Simulation summary

At the DFT (r2SCAN) level, amorphous Ge34Te45Se21 (remark: a learned potential made the glass) shows a static relative permittivity εr of 19.0.
At the DFT (r2SCAN) level, a-AlHfSiYON (17.6 at.% Al, 9.6 at.% Hf, 8.4 at.% Si, 4.4 at.% Y, 42 at.% O and 18 at.% N) (remark: a learned potential made the glass) shows a static relative permittivity εr of 13.0.
At the DFT (r2SCAN) level, amorphous aluminum niobium lanthanum oxide (Al0.7Nb0.24La0.06O1.74) (remark: a learned potential made the glass) shows a static relative permittivity εr of 11.9.
At the DFT (r2SCAN) level, amorphous tantalum tellurium oxide (Ta0.93Te0.07O2.465) (remark: a learned potential made the glass) shows a static relative permittivity εr of 18.6.
At the DFT (r2SCAN) level, a-HZO (Zr:Hf = 63:37) (remark: a learned potential made the glass) shows a static relative permittivity εr of 22.1.
At the DFT (r2SCAN) level, amorphous Si65Zn18Al17 oxide (remark: a learned potential made the glass) shows a static relative permittivity εr of 5.33.
According to DFT (r2SCAN), a-HfScON (22.3 at.% Hf, 17.5 at.% Sc, 39.2 at.% O and 21.1 at.% N) (remark: a learned potential made the glass) has a static relative permittivity εr of 23.5.
According to DFT (r2SCAN), amorphous niobium zirconium oxide (Nb0.5Zr0.5O2.25) (remark: a learned potential made the glass) has a static relative permittivity εr of 22.4.
At the DFT (r2SCAN) level, amorphous tantalum zirconium hafnium oxide (Ta0.44Zr0.37Hf0.19O2.22) (remark: a learned potential made the glass) shows a static relative permittivity εr of 18.3.
According to DFT (r2SCAN), amorphous silicon magnesium oxide (Si0.76Mg0.24O1.76) (remark: a learned potential made the glass) has a static relative permittivity εr of 4.91.
According to DFT (r2SCAN), amorphous titanium lanthanum zirconium oxide (Ti0.5La0.41Zr0.09O1.795) (remark: a learned potential made the glass) has a static relative permittivity εr of 23.9.
According to DFT (r2SCAN), amorphous niobium titanium oxide (Nb0.75Ti0.25O2.375) (remark: a learned potential made the glass) has a static relative permittivity εr of 24.9.
According to DFT (r2SCAN), amorphous silicon boron oxide (Si0.64B0.36O1.82) (remark: a learned potential made the glass) has a static relative permittivity εr of 3.58.
According to DFT (r2SCAN), amorphous aluminum silicon boron oxide (Al0.6Si0.28B0.12O1.64) (remark: a learned potential made the glass) has a static relative permittivity εr of 6.53.
At the DFT (r2SCAN) level, amorphous Si88B12 oxide (remark: a learned potential made the glass) shows a static relative permittivity εr of 3.53.
At the DFT (r2SCAN) level, a-ZrLaON (28.3 at.% Zr, 7.5 at.% La, 57.2 at.% O and 7.1 at.% N) (remark: a learned potential made the glass) shows a static relative permittivity εr of 24.8.
At the DFT (r2SCAN) level, a-LaHfON (36.2 at.% La, 4.9 at.% Hf, 48.3 at.% O and 10.6 at.% N) (remark: a learned potential made the glass) shows a static relative permittivity εr of 25.8.
According to DFT (r2SCAN), amorphous silicon lanthanum oxide (Si0.77La0.23O1.885) (remark: a learned potential made the glass) has a static relative permittivity εr of 8.03.
At the DFT (r2SCAN) level, amorphous Si38Ge31Se31 (remark: a learned potential made the glass) shows a static relative permittivity εr of 14.7.
According to DFT (r2SCAN), amorphous aluminum zirconium hafnium oxide (Al0.67Zr0.27Hf0.06O1.665) (remark: a learned potential made the glass) has a static relative permittivity εr of 13.2.
According to DFT (r2SCAN), amorphous hafnium yttrium zirconium silicon oxide (Hf0.52Y0.21Zr0.16Si0.11O1.895) (remark: a learned potential made the glass) has a static relative permittivity εr of 18.2.
At the DFT (r2SCAN) level, amorphous Ge31Se60Te9 (remark: a learned potential made the glass) shows a static relative permittivity εr of 9.13.
At the DFT (r2SCAN) level, a-Se-Sb-In (13 at.% Sb and 6 at.% In, balance Se) (remark: a learned potential made the glass) shows a static relative permittivity εr of 14.5.
According to DFT (r2SCAN), a-HfSiAlON (19.6 at.% Hf, 9.4 at.% Si, 5.9 at.% Al, 61.1 at.% O and 3.9 at.% N) (remark: a learned potential made the glass) has a static relative permittivity εr of 12.6.
At the DFT (r2SCAN) level, amorphous indium germanium oxide (In0.8Ge0.2O1.6) (remark: a learned potential made the glass) shows a static relative permittivity εr of 14.1.
At the DFT (r2SCAN) level, amorphous germanium zirconium zinc bismuth oxide (Ge0.64Zr0.21Zn0.09Bi0.06O1.88) (remark: a learned potential made the glass) shows a static relative permittivity εr of 10.9.
At the DFT (r2SCAN) level, a-Te-Se-Ge-As (29 at.% Se, 25 at.% Ge and 11 at.% As, balance Te) (remark: a learned potential made the glass) shows a static relative permittivity εr of 17.8.
According to DFT (r2SCAN), a-HfAlSiON (19.4 at.% Hf, 17.7 at.% Al, 4.1 at.% Si, 29.4 at.% O and 29.4 at.% N) (remark: a learned potential made the glass) has a static relative permittivity εr of 16.1.
According to DFT (r2SCAN), a-ITZO (Sn:Zn:In = 62:26:12) (remark: a learned potential made the glass) has a static relative permittivity εr of 14.7.
According to DFT (r2SCAN), a-HZO (Zr:Hf = 89:11) (remark: a learned potential made the glass) has a static relative permittivity εr of 24.7.
According to DFT (r2SCAN), a-Se-Ge-As (35 at.% Ge and 20 at.% As, balance Se) (remark: a learned potential made the glass) has a static relative permittivity εr of 15.7.
At the DFT (r2SCAN) level, amorphous Si84Al16 oxynitride with 19% N (remark: a learned potential made the glass) shows a static relative permittivity εr of 5.34.